Calculated properties

Compound; Case; Functional; Remark; Result
the gas-phase dissociative electron attachment e⁻ + Rh(hfac)(C2H4) → Rh(C2H4)⁻ + hfac; hfac: hexafluoroacetylacetonato; r2SCAN-D4//ωB97X-D3(BJ); not checked against measurements; thermochemical onset at 0 K 3.30 eV
SiMe3(NMe2) adsorbed on Si(100)-(2×1), with one F on each dimer atom; molecular adsorption, coverage 0.85 nm⁻²; r2SCAN+rVV10; -; "sum of the net atomic Bader charges over the adsorbate 0.13 e; change in vacuum level on adsorption -1.75 eV"
amorphous phase of Zr₂Al₂O₇; reaction Al-O + H2O → Al-OH + H-O of one molecule with one Al-O bond, at one 2.08 Å bond picked as typical, with the attacked Al bonded to 5 O, and the leaving O to 2 Al and 2 Zr at angles of 91°, 94° and 109° to the bond, at the transition state; r2SCAN+rVV10; "a learned potential made the glass; other bonds change too"; "magnitude of the imaginary frequency with all other glass atoms fixed 405 cm-1; distance of the departing oxygen atom from the attacked aluminum atom 2.71 Å; separation between the Al under attack and the incoming molecule's O 2.14 Å; distance between the attacking molecule's oxygen and the transferring hydrogen 1.15 Å; d(O_leaving–H_transferred) 1.31 Å"
non-crystalline In–Ga–Zn oxide with [In]:[Ga]:[Zn] = 2:1:2; "O atom (bonded to 1 In and 3 Zn; 2.92 Å from the defect) at an O vacancy (charge 0; the missing O was bonded to 1 In, 1 Ga and 1 Zn; nearest metals Zn at 1.7 Å, In at 1.8 Å, Ga at 2.4 Å, Zn at 2.9 Å and In at 3.2 Å)"; DFT (r2SCAN); "not checked against measurements; a learned potential made the glass; with the core hole its sign may differ"; "ΔEB(O 1s, initial state) with respect to the pristine-film O average 0.58 eV; initial-state ΔBE(O 1s) vs. the same atom without the defect 0.11 eV"